Within DFT-r2SCAN, Nb3Sb (Pm-3n) is found to have a net magnetization of 0.00 μB/atom.